Computed values

1. aqueous cleavage of the Si-N bond of SiF3-N(SiH3)2 (a cluster model of silicon nitride) by water (helped by NH4⁺), 3 further explicit waters, etchant at 1 mol/L, an alternative to the lowest path found, associative path: ωB97M-V/SMD//B3LYP-D4 (remark: this method missed its lab check; ωB97M-V's Si-N barriers are far below those from measured etch rates) Gibbs energy barrier at 25 °C (largest rise from the reactants or any minimum reached first) 40.1 kJ/mol
2. SiHF2-H + CH3CO3H reaction (Si–H oxidation, aqueous), 3 further explicit waters, etchant at 1 mol/L, multistep oxidation: DLPNO-CCSD(T)/CBS//B3LYP-D4 plus ωB97M-V/SMD solvation (remark: this method missed its lab check) Gibbs energy barrier at 25 °C (largest rise from the reactants or any minimum reached first) 75.3 kJ/mol, log10 of the Eyring rate per bond in s⁻¹ (25 °C, 1 mol/L of etchant) -0.4